DFT results

Calculations on Bi2 Mn1 (I4/mcm) with DFT-r2SCAN yield a volume of 25 Å³/atom.